## amorphous InGaZnO4 of low density (5.24 g/cm³), Ga atom (neighbours O at 1.82, 1.87, 1.89 and 1.90 Å; nearest metal Zn at 2.88 Å; 5.29 Å from the defect) at an O vacancy holding one H (charge 0; as H on metal; the missing O was bonded to 2 Ga and 2 Zn; nearest metals Ga at 1.7 Å, Zn at 2.5 Å, Ga at 2.9 Å, In at 3.3 Å and Zn at 3.5 Å)
LAK on r2SCAN geometries results
remark: not checked against measurements; a learned potential made the glass; the isotropic part lacks core polarization; this form is never the stable one in HSE06
isotropic ⁶⁹Ga hyperfine interaction A_iso: 45.4 MHz
smallest-magnitude ⁶⁹Ga A-tensor principal value: 42.6 MHz
intermediate-magnitude principal value of the ⁶⁹Ga hyperfine tensor: 43.4 MHz
⁶⁹Ga hyperfine tensor eigenvalue of greatest magnitude: 50.3 MHz

## amorphous In-Ga oxide (In:Ga = 1:5), Ga atom (neighbours O at 1.83, 1.83, 1.85 and 1.97 Å; nearest metal Ga at 3.04 Å; 4.5 Å from the defect) at an O vacancy holding two H (charge +1; as H2; the missing O was bonded to 3 Ga; nearest metals Ga at 2.2 Å, Ga at 2.2 Å, Ga at 2.5 Å, In at 3.5 Å and Ga at 3.7 Å)
HSE06 on r2SCAN geometries results
remark: not checked against measurements; a learned potential made the glass; it may ionize in a larger cell; this method's Ga and In couplings were 30 to 70% too small in two measured radicals; the isotropic part lacks core polarization; this form is never the stable one in HSE06
isotropic ⁶⁹Ga hyperfine interaction A_iso: 41.8 MHz
smallest-magnitude ⁶⁹Ga A-tensor principal value: 40.3 MHz
intermediate-magnitude principal value of the ⁶⁹Ga hyperfine tensor: 40.5 MHz
⁶⁹Ga hyperfine tensor eigenvalue of greatest magnitude: 44.7 MHz

## non-crystalline Ga-Zn oxide of metal composition Ga:Zn = 5:1, Ga atom (neighbours O at 1.82, 1.85, 1.87 and 1.87 Å; nearest metal Ga at 2.79 Å; 4.12 Å from the defect) at an O vacancy (charge +1; the missing O was bonded to 3 Ga; nearest metals Ga at 1.6 Å, Ga at 2.3 Å, Ga at 2.5 Å, Ga at 2.9 Å and Ga at 3.3 Å)
r²SCAN results
remark: not checked against measurements; a learned potential made the glass; it may ionize in a larger cell; this method's Ga and In couplings were 30 to 70% too small in two measured radicals; the isotropic part lacks core polarization; this form is never the stable one in HSE06
isotropic ⁶⁹Ga hyperfine interaction A_iso: 146 MHz
smallest-magnitude ⁶⁹Ga A-tensor principal value: 143 MHz
intermediate-magnitude principal value of the ⁶⁹Ga hyperfine tensor: 143 MHz
⁶⁹Ga hyperfine tensor eigenvalue of greatest magnitude: 152 MHz

## non-crystalline Ga-Zn oxide of metal composition Ga:Zn = 1:1, Ga atom (neighbours O at 1.81, 1.81, 1.84 and 1.92 Å; nearest metal Zn at 2.90 Å; 3.27 Å from the defect) at an O vacancy (charge +1; the missing O was bonded to 1 Ga and 2 Zn; nearest metals Ga at 1.6 Å, Zn at 1.6 Å, Zn at 2.5 Å, Ga at 3.3 Å and Ga at 3.3 Å)
HSE06 on r2SCAN geometries results
remark: not checked against measurements; a learned potential made the glass; this method's Ga and In couplings were 30 to 70% too small in two measured radicals; the isotropic part lacks core polarization; this form is never the stable one in HSE06
isotropic ⁶⁹Ga hyperfine interaction A_iso: 29.1 MHz
smallest-magnitude ⁶⁹Ga A-tensor principal value: 26.2 MHz
intermediate-magnitude principal value of the ⁶⁹Ga hyperfine tensor: 26.9 MHz
⁶⁹Ga hyperfine tensor eigenvalue of greatest magnitude: 34.3 MHz

## amorphous-phase Ga2O3, Ga atom (neighbours O at 1.87, 1.88, 1.89 and 2.28 Å; H at 1.69 Å; nearest metal Ga at 2.83 Å; 1.69 Å from the defect) at an O vacancy holding one H (charge 0; as H on metal; the missing O was bonded to 3 Ga; nearest metals Ga at 1.7 Å, Ga at 2.0 Å, Ga at 2.2 Å, Ga at 3.0 Å and Ga at 3.4 Å)
LAK on r2SCAN geometries results
remark: not checked against measurements; a learned potential made the glass; the isotropic part lacks core polarization; this form is never the stable one in HSE06
isotropic ⁶⁹Ga hyperfine interaction A_iso: 707 MHz
smallest-magnitude ⁶⁹Ga A-tensor principal value: 679 MHz
intermediate-magnitude principal value of the ⁶⁹Ga hyperfine tensor: 682 MHz
⁶⁹Ga hyperfine tensor eigenvalue of greatest magnitude: 759 MHz

## amorphous oxide with a metal composition of In:Ga:Zn = 1:4:1, Ga atom (neighbours O at 1.82, 1.87 and 1.89 Å; nearest metal Ga at 2.97 Å; 1.66 Å from the defect) with the most spin in its sphere at an O vacancy (charge +1; the missing O was bonded to 3 Ga and 1 Zn; nearest metals Ga at 1.7 Å, Ga at 2.0 Å, Ga at 2.4 Å, Zn at 2.6 Å and Ga at 3.6 Å)
LAK on r2SCAN geometries results
remark: not checked against measurements; a learned potential made the glass; the isotropic part lacks core polarization; this form is never the stable one in HSE06
isotropic ⁶⁹Ga hyperfine interaction A_iso: 1805 MHz
smallest-magnitude ⁶⁹Ga A-tensor principal value: 1732 MHz
intermediate-magnitude principal value of the ⁶⁹Ga hyperfine tensor: 1737 MHz
⁶⁹Ga hyperfine tensor eigenvalue of greatest magnitude: 1946 MHz

## non-crystalline Ga-Zn oxide of metal composition Ga:Zn = 2:1, Ga atom (neighbours O at 1.81, 1.81, 1.92 and 1.93 Å; nearest metal Zn at 2.85 Å; 3.94 Å from the defect) at an O vacancy (charge +1; the missing O was bonded to 2 Ga and 1 Zn; nearest metals Zn at 1.6 Å, Ga at 1.7 Å, Ga at 2.7 Å, Ga at 3.2 Å and Ga at 3.5 Å)
LAK on r2SCAN geometries results
remark: not checked against measurements; a learned potential made the glass; the isotropic part lacks core polarization; this form is never the stable one in HSE06
isotropic ⁶⁹Ga hyperfine interaction A_iso: -12.4 MHz
smallest-magnitude ⁶⁹Ga A-tensor principal value: -11.8 MHz
intermediate-magnitude principal value of the ⁶⁹Ga hyperfine tensor: -12.5 MHz
⁶⁹Ga hyperfine tensor eigenvalue of greatest magnitude: -12.7 MHz

## amorphous oxide with a metal composition of In:Ga:Zn = 2:3:1, Ga atom (neighbours O at 1.81, 1.84 and 1.91 Å; nearest metal Ga at 3.04 Å; 1.77 Å from the defect) with the most spin in its sphere at an O vacancy (charge +1; the missing O was bonded to 1 In and 2 Ga; nearest metals Ga at 1.8 Å, Ga at 2.0 Å, In at 2.3 Å, Ga at 3.4 Å and Zn at 3.6 Å)
HSE06 on r2SCAN geometries results
remark: not checked against measurements; a learned potential made the glass; this method's Ga and In couplings were 30 to 70% too small in two measured radicals; the isotropic part lacks core polarization; this form is never the stable one in HSE06
isotropic ⁶⁹Ga hyperfine interaction A_iso: 1968 MHz
smallest-magnitude ⁶⁹Ga A-tensor principal value: 1901 MHz
intermediate-magnitude principal value of the ⁶⁹Ga hyperfine tensor: 1904 MHz
⁶⁹Ga hyperfine tensor eigenvalue of greatest magnitude: 2100 MHz